DFT results

Crystal; Symmetry; Case; Method; Result
Al2AsSb; Pm; Cd substituting for Al (site 5 of 6), 16.7% Cd; HSE06; calculated occupied-unoccupied gap 0.000 eV
triclinic ZnCd₃S₃Te; P1; cadmium-site silver (Ag(Cd)) (site 2 of 6), substitution level 1/12; LDA; calculated occupied-unoccupied gap 0.000 eV
orthorhombic silicon dioxide; Ibam; silicon-site beryllium (Be(Si)) (site 2 of 2), substitution level 1/12; M05-2X; "calculated occupied-unoccupied gap 4.849 eV; total spin moment per cell 2 μB; largest single-site spin moment (m_max) 0.729 μB"
triclinic Sn₃Ge₉Si₂; P1; -; TPSS; calculated occupied-unoccupied gap 0.000 eV
monoclinic In₂Sc₃YN₆; C2; neutral scandium-site vacancy (V(Sc)) (site 2 of 3), 36-site supercell; DD-RSH-CAM; "calculated occupied-unoccupied gap 0.000 eV; total spin moment per cell 3 μB; largest single-site spin moment (m_max) 0.568 μB"
HfTiSe4; Imma; -; r2SCAN; calculated occupied-unoccupied gap 0.000 eV
rhombohedral Zn₄BeTe₅; R3m; zinc-site gallium (Ga(Zn)) (site 3 of 4), substitution level 1/16; HSE06; calculated occupied-unoccupied gap 0.000 eV
Cu2ZnGeTe4; I-4; In substituting for Zn, 1 in 4; r2SCAN; calculated occupied-unoccupied gap 0.000 eV
triclinic Al₂Ga₅Sb₇; P1; neutral antimony antisite on the gallium site (Sb(Ga)) (site 2 of 3), 28-site supercell; PBEsol; calculated occupied-unoccupied gap 0.000 eV
trigonal MnTlAsI₆; P312; neutral arsenic self-interstitial (Asᵢ), 27-site supercell; PBE0; "calculated occupied-unoccupied gap 1.816 eV; total spin moment per cell 14 μB; largest single-site spin moment (m_max) 4.533 μB"
tetragonal VSc₂O₅; I4̄; -; HSE06; "calculated occupied-unoccupied gap 0.468 eV; largest single-site spin moment (m_max) 1.227 μB"
monoclinic sodium ferrite; Pc; iron-site cobalt (Co(Fe)), substitution level 1/8; r2SCAN+rVV10; calculated occupied-unoccupied gap 0.665 eV